The etch step (*N)TiF3 + H2O(g) → *NH + TiF3(OH)(g) (H2O breaking the last Ti-N back bond; once the site has reacted with 2 HF; Ti in place of the reacting Si atom; the site also has a dative bond to *NH; the site also has a dative bond to *NH2) on β-Si3N4(0001) with 6.0 NH2 and 6.0 NH per nm² (1.50 nm² cell) was studied in r2SCAN+rVV10 (remark: the reference surface relaxed to a lower form), where its slab HOMO energy vs. vacuum before the reaction step equals -4.93 eV and its energy of the lowest unoccupied state of the initial slab, referenced to vacuum equals -2.52 eV.
The reaction In-O-H* + ZrCl4 → In-O-ZrCl3* + HCl (next cycle's ligand exchange; following O-H* + InMe3 → O-InMe2* + CH4 and then O-InMe2* + H2O → O-InMe(OH)* + CH4 and then O-InMe(OH)* + H2O → O-In(OH)2* + CH4; the grafted In is bonded to one O and one OH of the surface) on (101) surface of α-cristobalite SiO₂ with 4.9 Q³ silanols per nm² (computational cell spanning 1.63 nm^2) was studied in r2SCAN+rVV10 (remark: the starting surface has a lower form), where its highest occupied level of the slab relative to the vacuum level after the reaction and removal of any gaseous product equals -7.91 eV, its lowest unoccupied energy level of the product slab with respect to vacuum, without any gaseous by-product equals -3.57 eV and its reaction-induced change in the cell's outward surface dipole, with any gaseous byproduct removed, relative to the surface before the step equals -0.80 e Å.